Q: What does r2SCAN+rVV10 give for an isolated slab with 8 metal-atom layers built from bulk ferroelectric Pca21 Hf0.5Zr0.5O2 in the (101) orientation (P_s along c, interleaved Hf and Zr atomic layers, double-sided HF adsorption, 1 per side per 37 Å² cell) (remark: not checked against measurements; it may have no barrier to the lower form; sensitive to the arrangement of H; only metastable; the k-mesh can miss a band edge)?
A: The ionisation potential at the positive polar surface is 5.97 eV, the ionisation potential at the negatively polarised face is 8.18 eV, the χ (P⁺ surface) is 2.62 eV, the EA of the negatively polarized surface is 4.83 eV and the calculated E_g (counting any surface states) is 3.35 eV.

Q: What does r2SCAN+rVV10 give for an isolated slab with 8 metal-atom layers built from bulk ferroelectric Pca21 HfO2 in the (101) orientation (polarization along c, HF adsorbed on both sides, 3 per side per 36 Å² surface cell) (remark: not checked against measurements; it may have no barrier to the lower form; sensitive to the arrangement of H; only metastable; the k-mesh can miss a band edge)?
A: The ionisation potential at the positive polar surface is 5.23 eV and the χ (P⁺ surface) is 1.61 eV.

Task: estimate the r2SCAN+rVV10 result for an unsupported (11-20) film of hexagonal (P-3m1) La2O3, 8 cation layers thick (hkl in the 3.9 × 3.9 × 6.1 Å cell setting, 4 H2O/41 Å² adsorbed on each face) (remark: the same calculation in HSE06 missed its lab check; some molecules are loosely bound and turn easily; sensitive to the arrangement of H; the k-mesh can miss a band edge).
Answer: E_vac − E_VBM(bulk) on the side with the higher vacuum level 5.63 eV and IE from the bulk valence band edge (lower-E_vac face) 5.45 eV

Q: What does one-shot HSE06 on r2SCAN+rVV10 orbitals and geometries give for a T-phase (P42/nmc) Hf0.5Zr0.5O2 (101) film with 6 layers of metal ions and vacuum on both sides (indexed on a 3.6 × 3.6 × 5.2 Å cell, Hf and Zr in alternate planes, bare, doped with 1 La for Hf and 1 F for O per 45 Å² cell, dopants in the middle layers) (remark: not checked against measurements; the doped film is only metastable; the k-mesh can miss a band edge)?
A: The surface ionization potential on the side where the vacuum level lies higher is 7.88 eV, the ionization energy of the surface with the lower vacuum level is 7.70 eV, the electron affinity of the surface with the higher vacuum level is 2.53 eV, the electron affinity (EA) on the lower-vacuum-level side is 2.35 eV and the calculated E_g (counting any surface states) is 5.35 eV.

Q: What does one-shot HSE06 on r2SCAN+rVV10 orbitals and geometries give for a free-standing (210) film of 8 cation layers cut from antipolar orthorhombic (Pbca) ZrO2 (indexed on a 10.1 × 5.3 × 5.1 Å cell, with 6 H2O taken up on each face per 74 Å² cell) (remark: not checked against measurements; sensitive to the arrangement of H; the k-mesh can miss a band edge)?
A: The average ionization potential of the two surfaces is 7.15 eV, the E_vac − E_CBM averaged over both faces is 1.51 eV and the calculated E_g (counting any surface states) is 5.64 eV.

Q: What does one-shot HSE06 on r2SCAN+rVV10 orbitals and geometries give for a free-standing (-111) film of 6 cation layers cut from monoclinic (P21/c) Hf0.5Zr0.5O2 (Hf and Zr in alternate planes, with 2 H2O taken up on each face, doped with 2 Y for Hf and 1 O vacancy per 44 Å² cell, dopants in the outermost cation layer at the face with the higher vacuum level before doping) (remark: not checked against measurements; sensitive to the arrangement of H; the k-mesh can miss a band edge)?
A: The vacuum level minus VBM at the face whose vacuum level was higher before doping is 5.88 eV, the I_P at the lower-vacuum-level face (pre-doping) is 7.31 eV, the electron affinity at the face with the higher vacuum level before doping is 0.76 eV, the χ at the face whose vacuum level was lower before doping is 2.20 eV and the calculated E_g (counting any surface states) is 5.12 eV.

Task: estimate the r2SCAN+rVV10 result for the 5-cation-layer CeO2(111) slab (fluorite, Fm-3m) in vacuum (HF coverage of 5 per 51 Å² on each side) (remark: not checked against measurements; some molecules are loosely bound and turn easily; sensitive to the arrangement of H; the k-mesh can miss a band edge).
Answer: average ionization potential of the two surfaces 8.04 eV, E_vac − E_CBM averaged over both faces 5.87 eV and calculated E_g (counting any surface states) 2.18 eV